Simulation summary

r2SCAN meta-GGA predicts that ZnGa2SiAs4 in I-42m has an elastic constant (C11) of 120 GPa, an elastic constant (C12) of 50.8 GPa, an elastic constant (C13) of 53.0 GPa, an elastic constant (C33) of 118 GPa, an elastic constant (C44) of 61.9 GPa and an elastic constant (C66) of 60.3 GPa.
HSE06 hybrid DFT gives CdSb2Se4 in C2/m a calculated band gap of 1.00 eV.
r2SCAN meta-GGA gives CaPd9In2 in P4/mmm a permittivity at 633 nm (ε1) of -3.6 and a permittivity at 633 nm (ε2) of 22.
r2SCAN meta-GGA gives CaBe13 in Fm-3c a bulk modulus of 100 GPa.
r2SCAN meta-GGA gives Ca2BN2 in I4/mmm a plasma frequency of 1.54 eV, a rms Fermi velocity of 2.24 ×10⁵ m/s, a resistivity times mean free path of 63.0 ×10⁻¹⁶ Ω m², a lowest plasma frequency of 1.40 eV, a highest plasma frequency of 1.79 eV and a resistivity times mean free path along best axis of 44.9 ×10⁻¹⁶ Ω m².
r2SCAN+rVV10 gives Cs2MgHg2Te4 in C2/m a volume of 35.9 Å³/atom.
r2SCAN+rVV10 gives K2CaI2Cl2 in I4/mmm a hole mass (in the ab plane) of 2.8 m_e and a hole mass (along c) of 2.9 m_e.
r2SCAN meta-GGA gives La3NiRh2Sn3 in P-62m a volume of 22.6 Å³/atom.